formula & space group & theory & remark & highest zone-center phonon frequency [cm⁻¹] \\
\hline
Ta$_2$FeS$_6$ & C2/m & rVV10 & without LO-TO splitting & 384 \\
ZnPd$_2$Mg & P4/mmm & PET-OMAD-S (machine-learned potential) & without LO-TO splitting & 272 \\
Hg$_3$CdS$_2$Te$_2$ & R3m & MACE-MPA-0+D3(BJ) (machine-learned potential) & without LO-TO splitting & 254 \\
Ga$_2$InAs$_2$Sb & I$\bar{4}$m2 & SevenNet-l3i5 (machine-learned potential) & without LO-TO splitting & 222 \\
Cu2PS4 & I-42m & GGA-PBEsol & without LO-TO splitting & 505 \\
CrMo$_2$W & F$\bar{4}$3m & MACE-MPA-0 (machine-learned potential) & without LO-TO splitting & 244 \\
Zn$_4$CdS$_4$Se & I$\bar{4}$m2 & GGA-PBEsol & without LO-TO splitting & 320 \\
InNi$_2$CoSb & P$\bar{6}$m2 & optB88-vdW & without LO-TO splitting & 290 \\
HgNaRb$_2$F$_6$ & I4/m & PET-MAD-S 1.6 (machine-learned potential) & without LO-TO splitting & 486 \\
ScSbSe$_2$Te & Cm & rVV10 & without LO-TO splitting & 239 \\
InSc$_2$Se & R$\bar{3}$m & SevenNet-0 (machine-learned potential) & doubtful: it relaxed to a cell whose proportions differ from the given one's by over 8%; without LO-TO splitting & 256 \\
Hf$_4$CN & Cmmm & MACE-MPA-0 (machine-learned potential) & without LO-TO splitting & 483 \\